First-principles data

| Crystal | Space group | Functional | Remark | Elastic constant C<sub>33</sub> [GPa] | Elastic constant C<sub>44</sub> [GPa] | Isotropic Poisson ratio (VRH) | Longitudinal sound velocity v<sub>l</sub> (polycrystalline) [km s⁻¹] | Transverse sound velocity v<sub>t</sub> of the polycrystalline aggregate [km s⁻¹] | Debye temperature Θ<sub>D</sub> from the average sound velocity [K] |
|---|---|---|---|---|---|---|---|---|---|
| Ba1 Li1 Si1 | P6<sub>3</sub>/mmc, No. 194 | DFT-r2SCAN | doubtful: it relaxed to a cell whose proportions differ from the given one's by over 8% | 27.22 | 11.81 | 0.379 | 3.425 | 1.510 | 164.6 |
| Lu3 O1 | P6<sub>3</sub>/mcm, No. 193 | DFT-PBEsol | - | 150.7 | 53.03 | 0.239 | 3.598 | 2.106 | 253.1 |
| La4Ni6Rh2SiGe7 | I-42m | DFT-r2SCAN | - | 178.5 | 77.80 | 0.321 | 4.929 | 2.533 | 326.7 |
| LaHgPb | P63mc | DFT-HSE06 | - | 68.42 | 30.99 | 0.334 | 2.708 | 1.351 | 147.0 |